r2SCAN meta-GGA run on NaGdSiS4 (P2_1/c) finished: V/N = 23.2 Å3/atom
r2SCAN meta-GGA run on Co3Rh5 (P4/mmm) finished: V/N = 12.9 Å3/atom
HSE06 hybrid DFT run on CsMgSF (Cmcm) finished: magnetic moment per atom = 0.00 μB per atom
HSE06 hybrid DFT run on Ba2ThSe6 (I4_1/amd) finished: computed smallest direct gap = 1.10 eV